Relaxed structures from a DFT study of Cl on S's site at the intrinsic stacking fault on (111) in ZnS (F-43m)

They can include metastable forms and reference structures, such as a clean host or a free molecule. Learned potentials proposed many of the starting structures, and made any amorphous part.

A guest at one site (ClS95Zn96, charge +1), relaxed in r2SCAN:
192
Lattice="11.4345 -6.6017 0 0 13.2034 0 0 0 24.9151" pbc="T T T"
S 5.717 -3.301 2.322
S 9.53 -3.301 2.324
S 0 0 2.326
S 3.811 -0.001 2.324
S 7.623 0 2.323
S 1.905 3.3 2.324
S 5.718 3.301 2.322
S 9.529 3.301 2.324
S 0 6.601 2.322
S 3.812 6.601 2.323
S 7.624 6.601 2.324
S 1.906 9.903 2.324
Zn 7.622 -4.401 3.088
Zn 1.906 -1.101 3.092
Zn 5.718 -1.1 3.09
Zn 9.529 -1.1 3.09
Zn 0 2.201 3.092
Zn 3.813 2.201 3.088
Zn 7.623 2.2 3.09
Zn 1.906 5.502 3.09
Zn 5.717 5.501 3.09
Zn 9.529 5.501 3.092
Zn 0 8.801 3.088
Zn 3.812 8.802 3.09
S 7.619 -4.399 5.431
S 1.906 -1.1 5.438
S 5.718 -1.1 5.431
S 9.528 -1.101 5.431
S 0 2.2 5.438
S 3.816 2.203 5.431
S 7.624 2.2 5.431
S 1.907 5.501 5.431
S 5.718 5.502 5.431
S 9.529 5.501 5.438
S 0 8.797 5.431
S 3.811 8.802 5.431
Zn 9.52 -5.497 6.184
Zn 3.816 -2.203 6.195
Zn 7.623 -2.198 6.197
Zn 1.915 1.105 6.184
Zn 5.72 1.099 6.197
Zn 9.527 1.098 6.197
Zn 0 4.405 6.195
Zn 3.813 4.404 6.197
Zn 7.619 4.399 6.195
Zn 1.908 7.7 6.197
Zn 5.715 7.701 6.197
Zn 0 10.992 6.184
S 9.512 -5.492 8.547
S 3.818 -2.204 8.54
S 7.621 -2.2 8.541
S 1.924 1.11 8.547
S 5.72 1.101 8.541
S 9.529 1.097 8.541
S 0.001 4.407 8.54
S 3.814 4.402 8.541
S 7.618 4.397 8.54
S 1.906 7.699 8.541
S 5.716 7.703 8.541
S 0.001 10.982 8.547
Zn 0.001 0 9.084
Zn 5.723 -3.304 9.323
Zn 9.53 -3.28 9.309
Zn 3.83 -0.012 9.309
Zn 7.624 -0.001 9.316
Zn 1.906 3.321 9.309
Zn 5.713 3.298 9.323
Zn 9.511 3.291 9.309
Zn 0.001 6.607 9.323
Zn 3.812 6.601 9.316
Zn 7.606 6.59 9.309
Zn 1.925 9.892 9.309
S 5.722 -3.304 11.665
S 9.538 -3.284 11.657
Cl 0 0 11.667
S 3.822 -0.017 11.657
S 7.624 0 11.658
S 1.897 3.317 11.657
S 5.713 3.298 11.665
S 9.51 3.3 11.657
S 0.001 6.607 11.665
S 3.812 6.601 11.658
S 7.613 6.585 11.657
S 1.925 9.902 11.657
Zn 9.338 -5.391 12.527
Zn 3.829 -2.211 12.479
Zn 7.615 -2.189 12.458
Zn 5.733 1.101 12.459
Zn 9.523 1.087 12.458
Zn 2.097 1.21 12.526
Zn 0.001 4.42 12.479
Zn 3.82 4.413 12.458
Zn 7.606 4.391 12.479
Zn 1.913 7.688 12.459
Zn 5.703 7.703 12.458
Zn 0.001 10.783 12.526
S 9.527 -5.5 14.804
S 3.814 -2.202 14.8
S 7.624 -2.201 14.788
S 1.909 1.101 14.804
S 5.718 1.1 14.788
S 9.529 1.1 14.788
S 0.001 4.403 14.8
S 3.812 4.401 14.788
S 7.622 4.4 14.8
S 1.906 7.702 14.788
S 5.718 7.701 14.788
S 0.001 11 14.803
Zn 5.723 -3.304 15.584
Zn 9.527 -3.284 15.594
Zn 0.001 0 15.581
Zn 3.828 -0.007 15.594
Zn 7.624 0 15.581
Zn 1.909 3.317 15.594
Zn 5.713 3.297 15.584
Zn 9.516 3.29 15.594
Zn 0.001 6.607 15.584
Zn 3.812 6.601 15.581
Zn 7.608 6.595 15.594
Zn 1.92 9.892 15.594
S 5.718 -3.301 17.907
S 9.528 -3.301 17.911
S 0.001 0 17.898
S 3.812 0.001 17.911
S 7.623 0 17.904
S 1.907 3.3 17.911
S 5.718 3.3 17.907
S 9.53 3.3 17.911
S 0 6.602 17.907
S 3.812 6.601 17.904
S 7.623 6.602 17.911
S 1.906 9.901 17.911
Zn 7.621 -4.4 18.695
Zn 1.907 -1.101 18.692
Zn 5.72 -1.102 18.692
Zn 9.529 -1.098 18.693
Zn 0 2.201 18.692
Zn 3.815 2.202 18.695
Zn 7.621 2.198 18.692
Zn 1.907 5.504 18.692
Zn 5.715 5.5 18.693
Zn 9.528 5.501 18.692
Zn 0 8.799 18.695
Zn 3.814 8.8 18.693
S 7.623 -4.402 21.02
S 1.905 -1.1 21.017
S 5.718 -1.101 21.018
S 9.529 -1.1 21.019
S 0 2.199 21.017
S 3.812 2.2 21.02
S 7.623 2.2 21.018
S 1.906 5.501 21.018
S 5.717 5.501 21.019
S 9.53 5.502 21.017
S 0 8.802 21.02
S 3.812 8.802 21.018
Zn 9.529 -5.502 21.798
Zn 3.812 -2.201 21.796
Zn 7.624 -2.201 21.798
Zn 1.906 1.1 21.798
Zn 5.718 1.1 21.798
Zn 9.529 1.1 21.798
Zn 0 4.4 21.796
Zn 3.812 4.401 21.798
Zn 7.624 4.401 21.796
Zn 1.907 7.701 21.798
Zn 5.717 7.701 21.798
Zn 0 11.002 21.798
S 9.53 -5.502 24.129
S 3.812 -2.201 24.128
S 7.624 -2.201 24.129
S 1.906 1.1 24.129
S 5.717 1.1 24.129
S 9.529 1.1 24.129
S 0 4.4 24.128
S 3.811 4.401 24.129
S 7.624 4.401 24.128
S 1.906 7.702 24.129
S 5.718 7.701 24.129
S 0 11.003 24.129
Zn 5.717 -3.301 24.901
Zn 9.53 -3.301 24.902
Zn 0 0 24.904
Zn 3.812 -0.001 24.902
Zn 7.623 0 24.902
Zn 1.906 3.301 24.902
Zn 5.718 3.301 24.901
Zn 9.529 3.301 24.902
Zn 0 6.601 24.901
Zn 3.812 6.601 24.902
Zn 7.624 6.601 24.902
Zn 1.906 9.903 24.902

A guest at one site (ClS95Zn96, charge +1), relaxed in r2SCAN:
192
Lattice="11.4345 -6.6017 0 0 13.2034 0 0 0 24.9151" pbc="T T T"
S 5.717 -3.301 2.325
S 9.53 -3.301 2.326
S 0.001 0 2.326
S 3.811 0 2.326
S 7.623 0 2.325
S 1.906 3.3 2.326
S 5.717 3.3 2.326
S 9.529 3.301 2.325
S 0 6.602 2.325
S 3.812 6.602 2.325
S 7.623 6.602 2.325
S 1.906 9.903 2.326
Zn 7.623 -4.401 3.098
Zn 1.906 -1.1 3.1
Zn 5.717 -1.1 3.098
Zn 9.529 -1.1 3.098
Zn 0.001 2.2 3.1
Zn 3.811 2.2 3.1
Zn 7.623 2.201 3.098
Zn 1.906 5.501 3.098
Zn 5.717 5.501 3.098
Zn 9.529 5.502 3.098
Zn 0 8.802 3.098
Zn 3.812 8.802 3.098
S 7.623 -4.401 5.434
S 1.906 -1.099 5.438
S 5.717 -1.1 5.435
S 9.529 -1.1 5.434
S 0.001 2.2 5.438
S 3.811 2.2 5.438
S 7.623 2.201 5.434
S 1.906 5.501 5.435
S 5.718 5.501 5.434
S 9.529 5.502 5.435
S 0 8.802 5.434
S 3.812 8.802 5.434
Zn 9.528 -5.502 6.201
Zn 3.813 -2.202 6.201
Zn 7.623 -2.201 6.201
Zn 1.906 1.1 6.207
Zn 5.719 1.1 6.201
Zn 9.529 1.1 6.202
Zn 0 4.402 6.201
Zn 3.812 4.402 6.201
Zn 7.623 4.401 6.201
Zn 1.906 7.702 6.201
Zn 5.718 7.702 6.202
Zn 0 11.002 6.201
S 9.526 -5.5 8.544
S 7.623 -2.2 8.542
S 11.432 -2.198 8.544
S 5.721 1.101 8.544
S 9.529 1.1 8.543
S 3.814 4.403 8.544
S 7.624 4.402 8.542
S 1.906 7.701 8.542
S 5.718 7.702 8.543
S 0 10.999 8.544
S 3.812 10.999 8.544
S 1.906 1.1 8.558
Zn 5.72 -3.303 9.314
Zn 9.526 -3.299 9.312
Zn 3.823 -0.006 9.301
Zn 7.627 -0.001 9.314
Zn 1.906 3.313 9.301
Zn 5.721 3.303 9.312
Zn 9.526 3.299 9.314
Zn 0 6.605 9.314
Zn 3.812 6.605 9.314
Zn 7.62 6.6 9.314
Zn 11.424 6.595 9.301
Zn 1.906 9.899 9.312
S 5.72 -3.302 11.661
S 9.524 -3.298 11.661
S 3.831 -0.011 11.669
S 7.626 -0.002 11.661
S 1.906 3.323 11.669
S 5.723 3.304 11.661
S 9.527 3.3 11.661
S 0 6.604 11.661
S 3.812 6.604 11.661
S 7.621 6.6 11.661
S 11.416 6.591 11.669
S 1.906 9.897 11.661
Zn 1.906 1.1 12.198
Zn 9.511 -5.491 12.432
Zn 7.619 -2.198 12.444
Zn 11.416 -2.19 12.432
Zn 5.736 1.111 12.432
Zn 9.529 1.1 12.438
Zn 3.83 4.412 12.432
Zn 7.628 4.404 12.444
Zn 1.906 7.697 12.444
Zn 5.718 7.702 12.438
Zn 0 10.982 12.432
Zn 3.812 10.982 12.432
S 9.519 -5.486 14.779
S 7.618 -2.197 14.786
S 11.416 -2.2 14.779
Cl 1.906 1.1 14.787
S 5.727 1.116 14.779
S 9.529 1.1 14.78
S 3.83 4.401 14.779
S 7.629 4.404 14.786
S 1.906 7.696 14.786
S 5.718 7.702 14.781
S 0.009 10.987 14.779
S 3.803 10.987 14.779
Zn 9.511 -3.291 15.592
Zn 4 -0.109 15.644
Zn 7.638 -0.001 15.576
Zn 11.429 0.013 15.576
Zn 5.735 3.311 15.592
Zn 9.521 3.289 15.576
Zn 1.906 3.518 15.644
Zn 11.247 6.493 15.644
Zn 3.818 6.615 15.576
Zn 7.609 6.6 15.576
Zn 1.906 9.882 15.592
Zn 5.726 9.89 15.576
S 5.713 -3.299 17.902
S 9.521 -3.296 17.909
S 0.007 0.004 17.917
S 3.805 0.004 17.918
S 7.62 0.003 17.902
S 1.906 3.293 17.918
S 5.726 3.306 17.909
S 9.533 3.302 17.902
S -0.001 6.597 17.902
S 3.813 6.597 17.902
S 7.627 6.605 17.902
S 1.906 9.893 17.909
Zn 11.414 -4.389 18.701
Zn 5.729 -1.107 18.704
Zn 9.525 -1.093 18.696
Zn 3.832 2.212 18.701
Zn 7.631 2.2 18.696
Zn 11.431 2.194 18.696
Zn 1.906 5.514 18.704
Zn 5.721 5.508 18.696
Zn 9.518 5.495 18.704
Zn 3.816 8.796 18.696
Zn 7.615 8.802 18.696
Zn 1.906 12.08 18.701
S 7.622 -4.401 21.019
S 1.906 -1.101 21.019
S 5.717 -1.1 21.022
S 9.528 -1.099 21.019
S 0 2.201 21.019
S 3.812 2.201 21.019
S 7.625 2.201 21.019
S 1.906 5.5 21.022
S 5.719 5.502 21.019
S 9.53 5.502 21.022
S 0 8.801 21.019
S 3.812 8.801 21.019
Zn 9.526 -5.5 21.805
Zn 7.624 -2.201 21.805
Zn 11.432 -2.199 21.805
Zn 1.906 1.1 21.803
Zn 5.72 1.102 21.805
Zn 9.529 1.1 21.806
Zn 3.815 4.403 21.805
Zn 7.623 4.401 21.805
Zn 1.906 7.703 21.805
Zn 5.718 7.702 21.806
Zn 0 10.999 21.805
Zn 3.812 11 21.805
S 9.529 -5.501 24.13
S 3.811 -2.201 24.13
S 7.623 -2.201 24.131
S 1.906 1.1 24.129
S 5.717 1.101 24.13
S 9.529 1.1 24.131
S 0 4.401 24.13
S 3.812 4.401 24.13
S 7.623 4.401 24.131
S 1.906 7.702 24.131
S 5.717 7.702 24.131
S 0.001 11.003 24.13
Zn 5.717 -3.301 24.909
Zn 9.529 -3.301 24.91
Zn 0 0 24.909
Zn 3.812 0 24.909
Zn 7.623 0 24.909
Zn 1.906 3.301 24.909
Zn 5.718 3.301 24.91
Zn 9.529 3.301 24.909
Zn 0 6.602 24.909
Zn 3.812 6.602 24.909
Zn 7.623 6.602 24.909
Zn 1.906 9.902 24.91

A guest at one site (ClS95Zn96, charge +1), relaxed in r2SCAN:
192
Lattice="11.4345 -6.6017 0 0 13.2034 0 0 0 24.9151" pbc="T T T"
S 5.717 -3.301 2.32
S 9.525 -3.298 2.319
S 0 0 2.324
S 3.812 0 2.324
S 7.623 0.001 2.32
S 1.906 3.301 2.324
S 5.722 3.304 2.319
S 9.53 3.3 2.32
S -0.001 6.602 2.319
S 3.813 6.602 2.319
S 7.623 6.603 2.319
S 1.906 9.898 2.319
Zn 11.426 -4.396 3.071
Zn 5.721 -1.102 3.082
Zn 9.528 -1.098 3.086
Zn 3.82 2.206 3.071
Zn 7.626 2.2 3.086
Zn 11.433 2.199 3.086
Zn 1.906 5.506 3.082
Zn 5.718 5.504 3.086
Zn 9.525 5.5 3.082
Zn 3.813 8.801 3.086
Zn 7.621 8.802 3.086
Zn 1.906 12.094 3.071
S 7.622 -4.401 5.43
S 11.418 -4.391 5.433
S 5.725 -1.104 5.427
S 9.528 -1.099 5.43
S 3.828 2.21 5.433
S 7.624 2.201 5.43
S 1.906 5.51 5.427
S 5.718 5.502 5.43
S 9.522 5.498 5.427
S 0 8.802 5.43
S 3.812 8.802 5.43
S 1.906 12.084 5.433
Zn 1.906 1.101 5.971
Zn 3.832 -2.208 6.192
Zn 7.63 -2.204 6.207
Zn 5.734 1.087 6.192
Zn 9.529 1.1 6.2
Zn 0.004 4.423 6.192
Zn 3.808 4.423 6.192
Zn 7.617 4.397 6.206
Zn 11.414 4.394 6.192
Zn 1.906 7.71 6.207
Zn 5.718 7.702 6.2
Zn 9.513 7.688 6.192
S 9.519 -5.488 8.536
S 7.62 -2.199 8.545
S 11.418 -2.199 8.536
Cl 1.906 1.101 8.549
S 5.728 1.114 8.536
S 9.529 1.1 8.538
S 3.829 4.403 8.536
S 7.626 4.403 8.545
S 1.906 7.698 8.545
S 5.718 7.702 8.538
S 0.007 10.987 8.536
S 3.805 10.987 8.536
Zn 7.639 -0.002 9.337
Zn 11.429 0.014 9.337
Zn 9.52 3.289 9.337
Zn 3.818 6.616 9.337
Zn 7.608 6.6 9.337
Zn 5.727 9.89 9.337
Zn 9.514 -3.292 9.355
Zn 4.003 -0.11 9.409
Zn 5.733 3.31 9.354
Zn 1.906 3.522 9.409
Zn 11.244 6.492 9.409
Zn 1.906 9.885 9.355
S 5.717 -3.301 11.667
S 9.528 -3.3 11.677
S 3.814 -0.001 11.684
S 7.623 0 11.667
S 1.906 3.304 11.685
S 5.719 3.302 11.676
S 9.529 3.301 11.667
S 0 6.602 11.667
S 3.812 6.602 11.667
S 7.623 6.602 11.667
S 11.432 6.601 11.684
S 1.906 9.901 11.676
Zn 7.619 -2.198 12.468
Zn 11.42 -2.19 12.478
Zn 1.906 1.101 12.466
Zn 5.734 1.107 12.478
Zn 9.529 1.1 12.465
Zn 3.826 4.412 12.478
Zn 7.627 4.404 12.468
Zn 11.433 4.384 12.478
Zn 1.906 7.697 12.468
Zn 5.717 7.702 12.465
Zn 9.513 7.709 12.478
Zn 3.814 10.985 12.478
S 9.528 -5.501 14.798
S 3.812 -2.201 14.798
S 7.622 -2.2 14.794
S 1.906 1.1 14.786
S 5.718 1.101 14.798
S 9.529 1.1 14.792
S -0.001 4.402 14.798
S 3.812 4.402 14.798
S 7.624 4.402 14.794
S 1.906 7.701 14.794
S 5.717 7.702 14.792
S 0 11.002 14.798
Zn 5.719 -3.303 15.582
Zn 9.526 -3.299 15.583
Zn -0.001 0 15.581
Zn 3.812 0 15.581
Zn 7.626 -0.001 15.582
Zn 1.906 3.302 15.581
Zn 5.72 3.303 15.583
Zn 9.527 3.299 15.582
Zn 0 6.605 15.582
Zn 3.812 6.605 15.582
Zn 7.62 6.601 15.582
Zn 1.906 9.9 15.583
S 5.717 -3.301 17.907
S 9.529 -3.3 17.908
S 0.001 0.001 17.906
S 3.811 0.001 17.906
S 7.623 0 17.907
S 1.906 3.3 17.906
S 5.718 3.301 17.908
S 9.529 3.301 17.907
S 0 6.602 17.907
S 3.812 6.602 17.907
S 7.623 6.602 17.907
S 1.906 9.902 17.908
Zn 7.623 -4.401 18.687
Zn 1.906 -1.101 18.686
Zn 5.717 -1.1 18.685
Zn 9.529 -1.1 18.686
Zn 0 2.201 18.686
Zn 3.812 2.201 18.686
Zn 7.624 2.201 18.686
Zn 1.906 5.502 18.685
Zn 5.717 5.502 18.686
Zn 9.529 5.502 18.685
Zn 0 8.802 18.686
Zn 3.812 8.802 18.686
S 7.624 -4.401 21.017
S 1.906 -1.1 21.017
S 5.717 -1.1 21.016
S 9.529 -1.1 21.017
S 0.001 2.201 21.017
S 3.812 2.201 21.017
S 7.623 2.201 21.017
S 1.906 5.501 21.016
S 5.717 5.501 21.017
S 9.53 5.502 21.016
S 0 8.803 21.017
S 3.812 8.803 21.017
Zn 9.529 -5.501 21.79
Zn 3.812 -2.2 21.79
Zn 7.623 -2.2 21.789
Zn 1.906 1.1 21.791
Zn 5.717 1.1 21.79
Zn 9.529 1.1 21.79
Zn 0.001 4.401 21.79
Zn 3.812 4.401 21.79
Zn 7.624 4.402 21.789
Zn 1.906 7.702 21.789
Zn 5.718 7.702 21.79
Zn 0 11.003 21.79
S 9.529 -5.501 24.127
S 3.812 -2.2 24.127
S 7.623 -2.2 24.126
S 1.906 1.1 24.128
S 5.717 1.1 24.127
S 9.529 1.101 24.126
S 0.001 4.401 24.127
S 3.811 4.401 24.127
S 7.624 4.402 24.125
S 1.906 7.701 24.125
S 5.718 7.702 24.126
S 0 11.004 24.127
Zn 5.718 -3.301 24.894
Zn 9.528 -3.3 24.891
Zn 0 0 24.894
Zn 3.812 0 24.894
Zn 7.624 0 24.894
Zn 1.906 3.301 24.894
Zn 5.719 3.302 24.891
Zn 9.529 3.301 24.893
Zn 0 6.602 24.893
Zn 3.812 6.602 24.893
Zn 7.623 6.602 24.893
Zn 1.906 9.902 24.891

A guest at one site (ClS95Zn96, charge +1), relaxed in r2SCAN:
192
Lattice="11.4345 -6.6017 0 0 13.2034 0 0 0 24.9151" pbc="T T T"
Zn 5.719 -3.302 0.002
Zn 9.526 -3.299 0.003
Zn 0.001 0 0.001
Zn 3.815 0.001 0.003
Zn 7.624 0 0.002
Zn 1.909 3.303 0.003
Zn 5.717 3.3 0.002
Zn 9.529 3.297 0.003
Zn 0.001 6.603 0.002
Zn 3.812 6.602 0.002
Zn 7.62 6.603 0.003
Zn 1.907 9.899 0.003
S 5.718 -3.301 2.328
S 9.529 -3.301 2.328
S 0.001 0 2.327
S 3.812 0 2.328
S 7.624 0 2.328
S 1.906 3.301 2.328
S 5.718 3.301 2.328
S 9.53 3.301 2.328
S 0.001 6.602 2.328
S 3.812 6.602 2.328
S 7.624 6.602 2.328
S 1.906 9.902 2.328
Zn 7.623 -4.401 3.108
Zn 1.906 -1.1 3.107
Zn 5.718 -1.1 3.107
Zn 9.529 -1.1 3.107
Zn 0.001 2.2 3.107
Zn 3.812 2.201 3.108
Zn 7.623 2.2 3.107
Zn 1.906 5.501 3.107
Zn 5.718 5.501 3.107
Zn 9.529 5.501 3.107
Zn 0.001 8.802 3.108
Zn 3.812 8.802 3.107
S 7.624 -4.402 5.439
S 1.906 -1.1 5.438
S 5.718 -1.101 5.438
S 9.53 -1.1 5.438
S 0.001 2.2 5.438
S 3.812 2.2 5.439
S 7.624 2.2 5.438
S 1.906 5.501 5.438
S 5.718 5.501 5.438
S 9.53 5.501 5.438
S 0.001 8.803 5.439
S 3.812 8.802 5.438
Zn 9.53 -5.502 6.212
Zn 3.812 -2.201 6.21
Zn 7.624 -2.201 6.21
Zn 1.906 1.1 6.212
Zn 5.718 1.1 6.21
Zn 9.529 1.1 6.21
Zn 0.001 4.401 6.21
Zn 3.812 4.401 6.21
Zn 7.623 4.401 6.21
Zn 1.907 7.702 6.21
Zn 5.718 7.702 6.21
Zn 0.001 11.003 6.212
S 3.813 -2.201 8.547
S 7.624 -2.2 8.546
S 5.718 1.1 8.546
S 9.529 1.1 8.546
S 0.001 4.401 8.547
S 3.812 4.401 8.546
S 7.623 4.401 8.547
S 1.907 7.702 8.546
S 5.718 7.702 8.546
S 9.53 -5.502 8.55
S 1.906 1.1 8.55
S 0.001 11.003 8.55
Zn 5.719 -3.301 9.319
Zn 9.529 -3.3 9.318
Zn 0.001 0 9.323
Zn 3.814 -0.001 9.318
Zn 7.624 0 9.32
Zn 1.907 3.302 9.318
Zn 5.717 3.3 9.319
Zn 9.528 3.3 9.318
Zn 0.001 6.602 9.319
Zn 3.812 6.602 9.32
Zn 7.622 6.601 9.318
Zn 1.908 9.901 9.318
S 5.719 -3.302 11.664
S 9.529 -3.297 11.664
S 0.001 0 11.677
S 3.816 -0.002 11.664
S 7.624 0 11.665
S 1.907 3.304 11.664
S 5.716 3.3 11.664
S 9.527 3.298 11.664
S 0.001 6.603 11.664
S 3.812 6.601 11.665
S 7.62 6.6 11.664
S 1.909 9.9 11.664
Zn 9.519 -5.496 12.422
Zn 3.815 -2.203 12.432
Zn 7.621 -2.199 12.437
Zn 1.917 1.106 12.422
Zn 5.721 1.101 12.437
Zn 9.529 1.097 12.437
Zn 0.001 4.405 12.432
Zn 3.814 4.403 12.437
Zn 7.62 4.399 12.432
Zn 1.907 7.699 12.437
Zn 5.715 7.703 12.437
Zn 0.001 10.991 12.422
S 9.51 -5.491 14.788
S 3.819 -2.205 14.781
S 7.623 -2.2 14.784
S 1.925 1.111 14.788
S 5.719 1.1 14.784
S 9.529 1.099 14.784
S 0.001 4.409 14.781
S 3.813 4.402 14.784
S 7.617 4.397 14.781
S 1.907 7.701 14.784
S 5.717 7.702 14.784
S 0.001 10.981 14.788
Zn 0.001 0 15.313
Zn 9.533 -3.279 15.548
Zn 3.829 -0.015 15.548
Zn 1.902 3.322 15.548
Zn 9.508 3.293 15.548
Zn 7.607 6.587 15.548
Zn 1.927 9.895 15.548
Zn 5.724 -3.305 15.561
Zn 7.624 0 15.556
Zn 5.711 3.297 15.561
Zn 0.001 6.609 15.561
Zn 3.812 6.601 15.556
S 5.714 -3.299 17.899
S 9.513 -3.3 17.891
Cl 0.001 0 17.902
S 3.821 0.013 17.891
S 7.624 0 17.894
S 1.922 3.302 17.891
S 5.722 3.303 17.899
S 9.536 3.286 17.891
S 0.001 6.597 17.899
S 3.812 6.601 17.894
S 7.614 6.615 17.891
S 1.9 9.888 17.891
Zn 7.608 -4.392 18.702
Zn 5.733 -1.103 18.688
Zn 9.524 -1.086 18.688
Zn 3.828 2.209 18.702
Zn 7.614 2.188 18.688
Zn 1.912 5.515 18.688
Zn 5.703 5.499 18.688
Zn 0.001 8.784 18.702
Zn 3.822 8.79 18.688
Zn 2.093 -1.209 18.76
Zn 0.001 2.416 18.76
Zn 9.342 5.393 18.76
S 7.616 -4.397 21.02
S 1.9 -1.097 21.033
S 5.715 -1.098 21.015
S 9.529 -1.104 21.015
S 0.001 2.193 21.033
S 3.82 2.205 21.02
S 7.627 2.202 21.015
S 1.907 5.497 21.015
S 5.721 5.504 21.015
S 9.536 5.505 21.033
S 0.001 8.793 21.02
S 3.808 8.804 21.015
Zn 9.508 -5.49 21.815
Zn 3.824 -2.208 21.818
Zn 7.62 -2.194 21.808
Zn 1.927 1.112 21.815
Zn 5.725 1.1 21.808
Zn 9.526 1.094 21.808
Zn 0.001 4.414 21.818
Zn 3.815 4.407 21.808
Zn 7.612 4.394 21.818
Zn 1.91 7.696 21.808
Zn 5.711 7.702 21.808
Zn 0.001 10.979 21.815
S 9.529 -5.501 24.132
S 3.811 -2.2 24.135
S 7.622 -2.2 24.131
S 1.907 1.1 24.132
S 5.719 1.101 24.131
S 9.529 1.099 24.131
S 0.001 4.4 24.135
S 3.813 4.402 24.131
S 7.624 4.401 24.135
S 1.907 7.7 24.131
S 5.716 7.702 24.131
S 0.001 11.002 24.132
